Task: estimate the r²SCAN+SOC result for Sc3In3Sn2GeAl3 (No. 2) (remark: doubtful: it includes the strain energy of another functional's geometry).
Answer: excess enthalpy over a mechanical mixture of Pmmm ScInSnAl and Pmmm ScInGeAl 5.102 meV/atom